1. bare α-Al2O3(0001), surface Al atom (bonded to 3 O, and to Cl of the adsorbate; 0.4 Å above the adsorbate-free surface's top heavy atom) beside reacted Si2Cl6 (split into Cl5Si2 (on Al and O) and Cl (on Al)), coverage 0.73 per nm²: HSE06 ΔSCF on r2SCAN+rVV10 geometries (remark: its lab check passed, but had no case like this; other products may be lower) Al 2p3/2 core-level shift with respect to the substrate line 0.68 eV
2. clean (110) surface of NiAl, surface Al atom (bonded to 6 Ni and 4 Al, and to Cl of the adsorbate; level with the adsorbate-free surface's top heavy atom; one of 2 alike) beside reacted SiH3Cl (split into SiH3 (on Ni) and Cl (on Al and Ni)), coverage = 1.08/nm2: RPBE ΔSCF on r2SCAN+rVV10 geometries (remark: its lab check passed, but had no case like this; other products may be lower) Al 2p3/2 core-level shift with respect to the substrate line 0.30 eV